Computed values

## kyanite (Al₂SiO₅), (010) face, terminated by Al₂O₄ over AlSi₂O₄
DFT-r2SCAN results
surface LUMO depth below the bulk conduction band minimum: 0.80 eV
direction-averaged surface stress (tensile positive): -2.6 N/m

## Bi1 H1 O6 Se2(100) [Cmc2₁], terminated by 2 O over BiHSe₂O₂
r2SCAN+rVV10 results
surface LUMO depth below the bulk conduction band minimum: 0.25 eV
direction-averaged surface stress (tensile positive): 0.3 N/m

## Be1 S2 Zn1(010) [Pna2₁], terminated by S over ZnBe
DFT-r2SCAN results
surface LUMO depth below the bulk conduction band minimum: 0.12 eV
direction-averaged surface stress (tensile positive): 0.2 N/m

## Ba1 In2 P2(0001) [P6₃/mmc], terminated by In over P
r2SCAN+rVV10 results
surface LUMO depth below the bulk conduction band minimum: 0.47 eV
direction-averaged surface stress (tensile positive): -0.7 N/m

## Cu5 Na2 O14 Si4(010) [P1̄], terminated by Cu over CuO
DFT-r2SCAN results
surface LUMO depth below the bulk conduction band minimum: 1.09 eV
direction-averaged surface stress (tensile positive): -0.7 N/m

## triple perovskite barium nickel niobate(0001), terminated by a half layer of Ni over BaO₃
r2SCAN+U results
surface LUMO depth below the bulk conduction band minimum: 0.71 eV
direction-averaged surface stress (tensile positive): -1.4 N/m

## wurtzite gallium(III) phosphide(112̄0), terminated by GaP over GaP
DFT-r2SCAN results
surface LUMO depth below the bulk conduction band minimum: 0.18 eV
direction-averaged surface stress (tensile positive): 0.3 N/m

## Be1 Te2 Zn1(010) [Pmn2₁], terminated by ZnTe over BeTe
r2SCAN+rVV10 results
surface LUMO depth below the bulk conduction band minimum: 0.10 eV
direction-averaged surface stress (tensile positive): 0.4 N/m

## fluorite-type cobalt difluoride(111), terminated by F over Co
r2SCAN+U results
surface LUMO depth below the bulk conduction band minimum: 0.15 eV
direction-averaged surface stress (tensile positive): 3.3 N/m

## O3 Sm1 Ti1(010) [Pnma], terminated by a half layer of SmO over O
r2SCAN+U results
remark: 4f levels left out
surface LUMO depth below the bulk conduction band minimum: 0.59 eV
direction-averaged surface stress (tensile positive): 2.1 N/m

## HfV2O6 [C2/m], (001) surface, ending in O over V
r2SCAN+U results
surface LUMO depth below the bulk conduction band minimum: 0.24 eV
direction-averaged surface stress (tensile positive): 2.0 N/m

## Ba2 Hf1 O6 Pt1(111) [Fm3̄m], terminated by a half layer of Pt over BaO₃
DFT-r2SCAN results
surface LUMO depth below the bulk conduction band minimum: 1.48 eV
direction-averaged surface stress (tensile positive): -1.7 N/m